Calculated properties

formula  space group  system  method  result
Y11In6Ge4  I4/mmm  (101) surface, ending in Y over 2 In and, on the other side, ending in 2 Y over 2 In  r2SCAN meta-GGA  avg. surface energy γs 1.17 J m⁻²; average isotropic surface stress (positive = tensile) 1.4 N/m
SrRu3O12  R3c  (0001) surface, ending in 3 O over 3 O and 3 Ru and, on the other side, ending in Sr over 3 O  r2SCAN meta-GGA  avg. surface energy γs 0.16 J m⁻²; average isotropic surface stress (positive = tensile) -0.1 N/m
Al7CoBi4O18  P2  (100) surface plane, outermost layer Bi, subsurface AlO4 and, on the other side, outermost layer Bi, subsurface AlO2  r2SCAN+U  avg. surface energy γs 1.20 J m⁻²; energy of occupied surface states above the valence band maximum 0.78 eV; average isotropic surface stress (positive = tensile) 0.3 N/m
Pb2Se5  P1  (100) surface, ending in Se over Pb and, on the other side, ending in 2 Se over Se  r2SCAN+rVV10  avg. surface energy γs 0.43 J m⁻²; average isotropic surface stress (positive = tensile) 0.4 N/m
CuPtRhMg3Y3  P-6  (11-20) surface plane, outermost layer half a plane of Mg, subsurface 2 Y and, on the other side, outermost layer half a plane of Mg, subsurface 2 Mg  r2SCAN meta-GGA  avg. surface energy γs 1.18 J m⁻²; average isotropic surface stress (positive = tensile) 1.4 N/m
Sn2BaS4  Pnma  (100) surface plane, outermost layer S, subsurface 2 Sn and, on the other side, outermost layer SnS, subsurface 2 S  r2SCAN+rVV10  avg. surface energy γs 0.47 J m⁻²; average isotropic surface stress (positive = tensile) 0.3 N/m
HfCu4Te4  I-42m  (112) surface plane, outermost layer Hf, subsurface Te and, on the other side, outermost layer Cu, subsurface 2 Cu, Cu and 3 Te  r2SCAN+rVV10  avg. surface energy γs 0.61 J m⁻²; onset of empty surface states below the bulk CB edge 0.78 eV; average isotropic surface stress (positive = tensile) 0.0 N/m
Bi2Ti6As  P-62m  (11-20) surface plane, outermost layer Ti, subsurface 2 Ti, Ti and Bi2As and, on the other side, outermost layer 2 Ti, subsurface Bi2As  r2SCAN meta-GGA  avg. surface energy γs 1.34 J m⁻²; average isotropic surface stress (positive = tensile) 0.2 N/m